DFT results

* CuReO4 (Fd-3m): r2SCAN G-modulus 15 GPa
* LuZr2NiPt2Sn2Bi (C2221): r2SCAN G-modulus 64 GPa, modulus of elasticity 164 GPa
* Sr3Al2P4 (C2/c): r2SCAN G-modulus 33 GPa, modulus of elasticity 83 GPa
* Ti4Sb2S11 (P3): r2SCAN+rVV10 G-modulus 15 GPa, modulus of elasticity 37 GPa
* Li2TiCl6 (R-3): r2SCAN+rVV10 G-modulus 12 GPa, modulus of elasticity 31 GPa
* Lu2Ni17 (P63/mmc): r2SCAN G-modulus 87 GPa, modulus of elasticity 224 GPa
* TiV2ZnC2 (P63/mmc): r2SCAN G-modulus 116 GPa, modulus of elasticity 287 GPa
* Li8Sr3Ca3Si4N12 (P1): r2SCAN G-modulus 61 GPa, modulus of elasticity 144 GPa
* La3Bi5Sc7IrO24 (P1): r2SCAN G-modulus 73 GPa, modulus of elasticity 190 GPa
* ScHf3N4 (Pm-3m): LDA G-modulus 192 GPa, modulus of elasticity 472 GPa
* Nd2O3 (P-3m1): r2SCAN G-modulus 48 GPa, modulus of elasticity 128 GPa
* Ta2SiC3 (P-3m1): r2SCAN G-modulus 167 GPa, modulus of elasticity 413 GPa
* Zn2NiO4 (C2/m): r2SCAN G-modulus 68 GPa, modulus of elasticity 181 GPa
* K3Bi3HfS8 (R-3m): r2SCAN+rVV10 G-modulus 29 GPa, modulus of elasticity 72 GPa
* V5FeNi2 (P-4m2): r2SCAN G-modulus 103 GPa, modulus of elasticity 262 GPa
* Mg9Zn2As4Te5 (R-3m): r2SCAN+rVV10 G-modulus 30 GPa, modulus of elasticity 78 GPa
* NiV9O15 (P-1): r2SCAN G-modulus 77 GPa, modulus of elasticity 209 GPa
* RbHf4N5 (R3m): r2SCAN G-modulus 107 GPa, modulus of elasticity 266 GPa
* ZnBeI4 (Pnma): r2SCAN+rVV10 G-modulus 7 GPa, modulus of elasticity 17 GPa
* Ti3ZnO (Cmcm): r2SCAN G-modulus 98 GPa, modulus of elasticity 243 GPa
* Zn4TeO7 (F-43m): r2SCAN G-modulus 35 GPa, modulus of elasticity 98 GPa
* Ni8Cu3ZnGa2Ge5 (Pm): r2SCAN G-modulus 69 GPa, modulus of elasticity 181 GPa
* Zr2Se3 (C2/m): r2SCAN G-modulus 42 GPa, modulus of elasticity 106 GPa
* CsMnSe2 (C2/c): r2SCAN+rVV10 G-modulus 7 GPa, modulus of elasticity 19 GPa